HSE06 with spin-orbit coupling predicts that YMgTl in F-43m has an Eg (HSE06+SOC) of 0.38 eV and an E_inv (HSE06, negative for inverted bands) of 0.98 eV. HSE06 with spin-orbit coupling predicts that Ra2AuSb in Fm-3m has an Eg (HSE06+SOC) of 1.06 eV and an E_inv (HSE06, negative for inverted bands) of 1.48 eV. HSE06 with spin-orbit coupling gives BiKMg in P4/nmm an Eg (HSE06+SOC) of 0.44 eV and an E_inv (HSE06, negative for inverted bands) of 0.44 eV. HSE06 with spin-orbit coupling predicts that matlockite-type bismuth oxide iodide has an Eg (HSE06+SOC) of 1.89 eV and an E_inv (HSE06, negative for inverted bands) of 1.96 eV.